| Compound | Space group | Method | Result |
|---|---|---|---|
| CaZn3In | Cmme | r2SCAN | elastic constant (C55) 32.2 GPa; elastic constant (C66) 31.1 GPa |
| Sc2CoPt9 | P4/mmm | r2SCAN | elastic constant (C11) 318 GPa; elastic constant (C12) 181 GPa; elastic constant (C13) 180 GPa; elastic constant (C33) 320 GPa; elastic constant (C44) 114 GPa; elastic constant (C66) 112 GPa |
| Mg₇NiO₁₆Si₄ | P-1, No. 2 | r²SCAN+U | elastic constant (C44) 69.1 GPa; elastic constant (C55) 83.9 GPa; elastic constant (C66) 83.0 GPa; elastic constant (C14) -1.7 GPa; elastic constant (C15) -1.8 GPa; elastic constant (C16) 1.7 GPa |
| K₆Na₃GaSb₄ (potassium sodium gallium antimonide) | P6₃/mmc, No. 194 | r²SCAN+rVV10 | elastic constant (C11) 37.7 GPa; elastic constant (C12) 11.5 GPa; elastic constant (C13) 10.3 GPa; elastic constant (C33) 38.9 GPa; elastic constant (C44) 11.0 GPa |
| Pt₉Sn₂Ge (platinum tin germanide) | P4/mmm, No. 123 | r2SCAN | elastic constant (C11) 278 GPa; elastic constant (C12) 198 GPa; elastic constant (C13) 194 GPa; elastic constant (C33) 285 GPa; elastic constant (C44) 70.6 GPa; elastic constant (C66) 70.2 GPa |
| Ba₂LaBiO₆ (barium lanthanum bismuth oxide) | C2/m, No. 12 | r2SCAN | elastic constant (C11) 189 GPa; elastic constant (C12) 64.2 GPa; elastic constant (C13) 89.9 GPa; elastic constant (C22) 181 GPa; elastic constant (C23) 89.3 GPa; elastic constant (C33) 182 GPa |
| Mg₅ZnO₆ (magnesium zinc oxide) | C2/m, No. 12 | r2SCAN | elastic constant (C46) -23.8 GPa |
| intermetallic Ta₃Nb₂Al | Cmmm, No. 65 | r2SCAN | elastic constant (C44) 80.4 GPa; elastic constant (C55) 93.7 GPa; elastic constant (C66) 53.9 GPa |
| BOS | Pm, No. 6 | r²SCAN+rVV10 | elastic constant (C44) 10.8 GPa; elastic constant (C55) 13.9 GPa; elastic constant (C66) 12.9 GPa; elastic constant (C15) 1.3 GPa; elastic constant (C25) -0.7 GPa; elastic constant (C35) 6.1 GPa |
| As₃GeZn₂ | Cc, No. 9 | r2SCAN | elastic constant (C44) 12.4 GPa; elastic constant (C55) 20.1 GPa; elastic constant (C66) 30.1 GPa; elastic constant (C15) 7.9 GPa; elastic constant (C25) -7.3 GPa; elastic constant (C35) -0.2 GPa |
| SrLa₂Te₃ (strontium lanthanum telluride) | P-3m1, No. 164 | r²SCAN+rVV10 | elastic constant (C11) 81.4 GPa; elastic constant (C12) 28.2 GPa; elastic constant (C13) 40.4 GPa; elastic constant (C33) 71.0 GPa; elastic constant (C44) 43.2 GPa; elastic constant (C14) 20.8 GPa |
| CuCrSnS₄ (copper chromium tin sulfide) | Imma, No. 74 | r2SCAN | elastic constant (C11) 148 GPa; elastic constant (C12) 44.3 GPa; elastic constant (C13) 63.2 GPa; elastic constant (C22) 159 GPa; elastic constant (C23) 66.2 GPa; elastic constant (C33) 136 GPa |
| intermetallic Sr₂RhSn₂ | C2/m, No. 12 | r2SCAN | elastic constant (C46) 6.5 GPa |
| La₂FeSi₂ (lanthanum iron silicide) | C2/m, No. 12 | r2SCAN | elastic constant (C46) 8.5 GPa |
| uranyl selenate (UO₂(SeO₄)) | P2₁/c, No. 14 | r2SCAN | elastic constant (C44) 30.7 GPa; elastic constant (C55) 30.3 GPa; elastic constant (C66) 10.2 GPa; elastic constant (C15) -4.5 GPa; elastic constant (C25) 2.1 GPa; elastic constant (C35) -8.5 GPa |
| Ti₂RhN (titanium rhodium nitride) | R-3m, No. 166 | r2SCAN | elastic constant (C11) 406 GPa; elastic constant (C12) 118 GPa; elastic constant (C13) 142 GPa; elastic constant (C33) 422 GPa; elastic constant (C44) 50.6 GPa; elastic constant (C14) 43.0 GPa |
| intermetallic ZrAu₆Zn | C2/m, No. 12 | r2SCAN | elastic constant (C11) 212 GPa; elastic constant (C12) 138 GPa; elastic constant (C13) 112 GPa; elastic constant (C22) 167 GPa; elastic constant (C23) 133 GPa; elastic constant (C33) 190 GPa |
| Mg8Ir4B | Fd-3m | r2SCAN | elastic constant (C11) 150 GPa; elastic constant (C12) 68.7 GPa; elastic constant (C44) 36.0 GPa |
| InTaVO₆ (indium tantalum vanadium oxide) | C2/c, No. 15 | r²SCAN+U | elastic constant (C44) 61.4 GPa; elastic constant (C55) 83.5 GPa; elastic constant (C66) 105 GPa; elastic constant (C15) -8.2 GPa; elastic constant (C25) 2.4 GPa; elastic constant (C35) 0.9 GPa |
| La₂AlTe (lanthanum aluminum telluride) | Cmcm, No. 63 | r²SCAN+rVV10 | elastic constant (C44) 17.6 GPa; elastic constant (C55) 63.2 GPa; elastic constant (C66) 20.0 GPa |
| PbSe₃ (lead selenide) | P2₁/m, No. 11 | r²SCAN+rVV10 | elastic constant (C44) 20.0 GPa; elastic constant (C55) 4.2 GPa; elastic constant (C66) 9.0 GPa; elastic constant (C15) -4.0 GPa; elastic constant (C25) 0.9 GPa; elastic constant (C35) -1.3 GPa |
| intermetallic Pd₂AuZn₃ | P4/mmm, No. 123 | r2SCAN | elastic constant (C11) 183 GPa; elastic constant (C12) 128 GPa; elastic constant (C13) 144 GPa; elastic constant (C33) 156 GPa; elastic constant (C44) 67.6 GPa; elastic constant (C66) 54.0 GPa |
| intermetallic Hf₆NbSn₂ | P-62m, No. 189 | r2SCAN | elastic constant (C11) 187 GPa; elastic constant (C12) 82.4 GPa; elastic constant (C13) 92.6 GPa; elastic constant (C33) 121 GPa; elastic constant (C44) 76.2 GPa |
| YAgMgTe₃ (yttrium silver magnesium telluride) | P2₁/m, No. 11 | r²SCAN+rVV10 | elastic constant (C11) 62.3 GPa; elastic constant (C12) 24.9 GPa; elastic constant (C13) 40.4 GPa; elastic constant (C22) 95.9 GPa; elastic constant (C23) 44.4 GPa; elastic constant (C33) 69.6 GPa |
| BaLa₂MgO₅ (barium lanthanum magnesium oxide) | Immm, No. 71 | r2SCAN | elastic constant (C11) 218 GPa; elastic constant (C12) 53.0 GPa; elastic constant (C13) 89.2 GPa; elastic constant (C22) 219 GPa; elastic constant (C23) 59.1 GPa; elastic constant (C33) 207 GPa |
| Mn2Ni3Pt3 | Pmmm | r2SCAN | elastic constant (C11) 268 GPa; elastic constant (C12) 158 GPa; elastic constant (C13) 165 GPa; elastic constant (C22) 278 GPa; elastic constant (C23) 152 GPa; elastic constant (C33) 278 GPa |
| Rb₂AuH₃ (rubidium gold hydride) | C2/c, No. 15 | r2SCAN | elastic constant (C44) 4.9 GPa; elastic constant (C55) 6.4 GPa; elastic constant (C66) 8.3 GPa; elastic constant (C15) -0.5 GPa; elastic constant (C25) 3.7 GPa; elastic constant (C35) 1.2 GPa |
| BaAl4 | I4/mmm | r2SCAN | elastic constant (C11) 98.2 GPa; elastic constant (C12) 25.5 GPa; elastic constant (C13) 32.3 GPa; elastic constant (C33) 115 GPa; elastic constant (C44) 35.7 GPa; elastic constant (C66) 40.7 GPa |
| SrI2-type calcium dichloride | - | r2SCAN | elastic constant (C44) 19.3 GPa; elastic constant (C55) 15.8 GPa; elastic constant (C66) 15.1 GPa |
| Ba₂SrAs₄ (barium strontium arsenide) | Fdd2, No. 43 | r²SCAN+rVV10 | elastic constant (C44) 21.0 GPa; elastic constant (C55) 16.8 GPa; elastic constant (C66) 24.1 GPa |
| Sr₃PtGa₁₀O₂₀ (strontium platinum gallium oxide) | C2/m, No. 12 | r2SCAN | elastic constant (C46) 1.2 GPa |
| C₁₀H₁₀ClNO | P2₁, No. 4 | r²SCAN+rVV10 | elastic constant (C46) 1.2 GPa |